| Formula | Space group | System | Theory | Result | measured |
|---|---|---|---|---|---|
| GeO3Sn | R-3, rhombohedral | carriers: holes | PBEsol, with HSE06's band energies | ρ_acoustic/ρ_total for holes, to the nearest 5% 10 %; hole density-of-states effective mass (HSE06 bands) 0.62 m0 | - |
| L10 CoNi | P4/mmm | - | r2SCAN meta-GGA | net magnetization 1.29 μB/atom | Co0.5Ni0.5 (alloy, Fm-3m): saturation moment per atom 1.14 μB |
| Ag3Au5S4 | R-3m | temperature: 300 | Boltzmann equation in PET-MAD, on a structure that the potential relaxed and DFT didn't | average phonon broadening relative to mode frequency at 300 K from the BTE with a machine-learning force field 13.90 % | - |
| CuAlSi4As4 | I-4 | temperature: 300 | Boltzmann equation in PET-MAD, on a structure that the potential relaxed and DFT didn't | average lattice thermal conductivity at 300 K from the Boltzmann transport equation with a machine-learned potential 19.23 W m-1 K-1; lattice thermal conductivity (LTC) along the highest-LTC direction, MLFF-based BTE, 300 K 19.63 W m-1 K-1; lattice thermal conductivity along the least conductive direction at 300 K (BTE, machine-learned potential) 18.45 W m-1 K-1; max-to-min anisotropy ratio of the phonon thermal conductivity at 300 K from BTE calculations with a machine-learned force field 1.06; isotropic average of κ_l at 300 K in the absence of isotopic disorder (MLFF-based Boltzmann transport calculation) 19.35 W m-1 K-1; average phonon broadening relative to mode frequency at 300 K from the BTE with a machine-learning force field 0.72 % | - |
| LiSnSb | P4/nmm | (101) surface | r2SCAN meta-GGA | valence band maximum below the vacuum level 3.85 eV | - |
| Ba3AlN3 | P21/c | - | r2SCAN meta-GGA | ρ_calc 5.80 g/cm^3; decomposition energy (negative if stable) 57 meV atom⁻¹; cohesion energy 4.33 eV/atom | - |
| CdHg3O4 | I-42m, tetragonal | - | HSE06 with spin-orbit coupling | HSE06+SOC band gap 0.10 eV; signed inversion gap at the HSE06 level (positive if normal, negative if inverted) -0.61 eV; topological gap (HSE06) 0.10 eV | - |
| MoO6Ta2 | P4_2/mnm, tetragonal | - | r2SCAN, with HSE06's ε∞ | maximum phonon frequency ω_max at Γ (with NAC) 861 cm⁻¹; maximum principal refractive index n_max 3.49 | - |